Calculated properties

CdPb₃SSe₂Te (No. 8)
functional: vdW-DF3-opt1
harmonic mean of the directional hole effective masses: 0.377 m_e

In₂O₃S₃Si₂ (No. 1)
functional: PBEsol
harmonic mean of the directional hole effective masses: 0.939 m_e
VRH shear modulus G: 36.14 GPa
VRH-averaged elastic modulus E: 93.20 GPa
Voigt-Reuss-Hill Poisson ratio ν_VRH: 0.289
vL (polycrystal): 5.404 km/s

Al₂BaS₂Se₂ (No. 66)
functional: rMGGAC
harmonic mean of the directional hole effective masses: 0.829 m_e

Mg2Cd2Zn2Se3S3 (P1)
functional: r²SCAN
harmonic mean of the directional hole effective masses: 0.430 m_e
maximum phonon frequency at Γ (simulation cell): 348.9 cm-1
MgCdZnSe₃–MgCdZnS₃ mixing energy (Cm endmembers as reference): 1.625 meV atom⁻¹

As₂O₈ScY (No. 119)
functional: HLE16
harmonic mean of the directional hole effective masses: 3.719 m_e

K2TlTaSe4 (I-42m)
functional: r2SCAN+D3(BJ)-ATM
remark: doubtful
harmonic mean of the directional hole effective masses: 1.040 m_e

CdLuNO (No. 51)
functional: PBEsol
harmonic mean of the directional hole effective masses: 0.672 m_e
VRH shear modulus G: 41.42 GPa
VRH-averaged elastic modulus E: 111.4 GPa
Voigt-Reuss-Hill Poisson ratio ν_VRH: 0.345
vL (polycrystal): 4.468 km/s

YBiO4 (I41/amd)
functional: SOGGA
remark: doubtful
harmonic mean of the directional hole effective masses: 1.399 m_e